Compound & Space group & System & Method & Remark & Result \\
\hline
Y3Ta2N5O2 & I4/mmm, #139 & at p = 10 GPa & HSE06 & - & length of lattice vector a 3.953 angstrom; cell parameter along the c axis 19.40 angstrom; theoretical density 8.004 g cm⁻³; nearest-neighbor distance averaged over all atoms 2.083 angstrom; shortest N–X distance (X in the first shell) 1.949 angstrom; largest N–ligand distance in the first coordination shell 1.983 angstrom \\
Hf3ZrO8 & I-42m, #121 & biaxially strained by -1% in the (001) plane & PBEsol & - & lowest zone-centre optic mode frequency (negative when imaginary) 71.81 1/cm; average ε∞ 5.276; mean long-wavelength refractive index 2.297; refractive index difference ne − no -0.093 \\
V4MnIr5 & P4/mmm, #123 & - & r2SCAN & - & DOS within ~0.2 eV of EF 0.805 states/eV per atom; spin polarization near the Fermi level 9.67 %; largest on-site spin moment 3.921 μB \\
K2NaYCl6 & R-3 & - & LC-ωPBE & - & optical absorption threshold at 10 per micron 12.16 eV; R(589 nm) 3.481 %; RI at 589 nm 1.459; k at 589 nm 0.000; RI at 193 nm 1.518; k at 193 nm 0.000 \\
Sc2C & P-3m1, #164 & biaxially strained by -2.25% in the (0001) plane & HSE06 & - & DOS within ~0.2 eV of EF 0.491 states/eV per atom; Fermi-surface average of vF 2.759 10⁵ m/s; energy relative to the unstrained structure 15.53 meV per atom; avg. in-plane stress (+ = tension) -6.478 GPa \\
SrN6 & P21/m, #11 & uniaxial [100] strain of +1% & PBEsol & - & median photon energy hν for optical transitions 5.688 eV; energy relative to the unstrained structure 0.200 meV per atom; σ_uniaxial (tensile > 0) 0.637 GPa \\
CsNa2As & Fm-3m & - & PET-OMat-S (machine-learned potential) & - & lowest zone-centre optic mode frequency (negative when imaginary) 56.56 1/cm \\
CrCoPt2 & P4/mmm, #123 & - & LDA & doubtful & net spin moment 0.3 Bohr magnetons per atom \\